Calculated properties

Mg<sub>7</sub>CrO<sub>16</sub> in No. 1; r2SCAN; ΔE<sub>f</sub> -1.83 eV per atom
Sn<sub>2</sub>PtRb in No. 63; r²SCAN+rVV10; incompressibility 37 GPa